Simulation summary

When InGaS2 in R3m is calculated with LDA, the harmonic average of the effective mass of holes over crystal directions is 0.241 m₀. When SrCr3Bi4O12 in No. 204 is calculated with r2SCAN, the magnetic moment is 0.2 μ_B/atom. When Pb2NiWO6 in No. 225 (+2% uniaxial deformation along [001], cell otherwise fixed) is calculated with PBEsol (remark: doubtful), the harmonic average of the effective mass of holes over crystal directions is 0.716 m₀. When MgGeO2 in No. 6 is calculated with LDA (remark: doubtful: it includes the strain energy of another functional's geometry), the heat of formation is -1.8 eV per atom.